Simulation summary

Sc$_{3}$Zr$_{3}$MnSb$_{2}$ (space group P$\bar{6}$2m) by PBEsol+DMFT => calculated band gap 0.00 eV
KGaTe$_{2}$ (space group Cccm) by HSEsol (remark: doubtful) => hole effective mass m$_{h}$* harmonically averaged over directions 0.852 m₀
Mg$_{2}$Y$_{3}$Sn (space group P$\bar{3}$m1) by PBEsol (remark: without LO-TO splitting) => top zone-centre optical mode 236 cm-1
Cu$_{2}$AgAsSeS$_{3}$ (space group Cm) by PBEsol => calculated band gap 0.00 eV